DFT results

Compound; Space group; System; Theory; Remark; Density of states within about 0.4 eV of the Fermi level [states/eV per atom]
Ba3Co4Ge4; I-43m, No. 217; neutral interstitial cobalt, 33 atoms/cell; r2SCAN; doubtful: a missing or small moment may come from starting with too little spin, or none; 0.751